{"formula": "TiCSi2O8", "sg": "C2", "xc": "DFT-PBE", "mean distance from the Ti site to its 4 nearest neighbours [Å]": 1.819}
{"formula": "TiSiO4", "sg": "Cc", "xc": "DFT-r2SCAN", "mean distance from the Ti site to its 4 nearest neighbours [Å]": 1.801}
{"formula": "TiSi3O8", "sg": "P3", "xc": "DFT-PBEsol", "remark": "doubtful", "mean distance from the Ti site to its 4 nearest neighbours [Å]": 1.802}
{"formula": "ordered Hf0.5Ti0.5SSe", "sg": "C2", "xc": "DFT-PBEsol", "mean distance from the Ti site to its 4 nearest neighbours [Å]": 2.321}